| Crystal | Symmetry | System | Method | Density of states within about 0.4 eV of the Fermi level [states/eV per atom] |
|---|---|---|---|---|
| CrAl5 | P6322 | on the lattice of MoAl5 | DFT (r2SCAN) | 0.302 |